compound, space group, system, method, remark, result
In2O2Te, No. 139, on the lattice of Bi2O2Te, DFT-LDA, -, calculated band-gap energy 0.00 eV
MnCu14Ge, No. 123, -, r²SCAN, -, ρ 8.877 g/cm³; average nearest-neighbour interatomic distance 2.538 Å; cell parameter a 5.144 Å; unit cell dimension c 7.190 Å; mean distance d_avg of the 12 nearest atoms from the Ge site 2.582 Å
Ag2ZnSnSTe3, No. 8, "+2% biaxial strain in the (001) plane, other dimensions held", GGA-PBEsol, -, average nearest-neighbour interatomic distance 2.554 Å; shortest Zn–neighbor distance in the first coordination shell 2.388 Å; longest Zn bond length in the first coordination shell 2.731 Å
Mo2S3, P21/m, +1.5% uniaxial strain along [010], DFT-LDA, -, electronic density of states near the Fermi level (within about 0.2 eV) 0.462 states/eV per atom
V4AlB5, No. 38, at 3 GPa, OFR2, -, electronic density of states near the Fermi level (within about 0.2 eV) 0.462 states/eV per atom
Ta5Rh, No. 12, -, r²SCAN, -, cell parameter a 10.28 Å; lattice parameter b 3.303 Å; unit cell dimension c 6.443 Å; ρ 16.16 g/cm³; average nearest-neighbour interatomic distance 2.800 Å; conventional unit cell angle β 108.9 degrees
PbMnZnF6, P312, -, HSE, -, heat of formation -2.61 eV atom⁻¹
HfPdCu, No. 107, -0.5% biaxial strain in the (110) plane, WC, -, electronic density of states near the Fermi level (within about 0.2 eV) 0.401 states/eV per atom; average band velocity magnitude at EF 4.920 10⁵ m/s
Ni2AuIn2, No. 156, -, MACE-MPA-0 (machine-learned potential), without LO-TO splitting, highest Γ-point phonon frequency 204 1/cm
ordered Cs0.5K2.5Sb, No. 156, -, SCAN+rVV10, -, reciprocal of the direction-averaged inverse hole effective mass 1.696 m_e
MgHfO3 (magnesium hafnate), No. 99, -, vdW-DF2, doubtful: it relaxed to a cell whose proportions differ from the given one's by over 8%, reciprocal of the direction-averaged inverse hole effective mass 1.991 m_e
Sc4Ag2CuAl, No. 166, -, HSE, -, lowest zone-center optical phonon frequency (negative if imaginary) 63.79 1/cm